Sr2CuZn [R3m], on the lattice of Ba2CuZn by HSE06+D3(BJ) → calculated band gap 0.0 eV
zinc titanium nitride (ZnTiN2) [P3m1, trigonal], in the unit cell of ZnHfN2 by GLLB-SC → calculated band gap 2.3 eV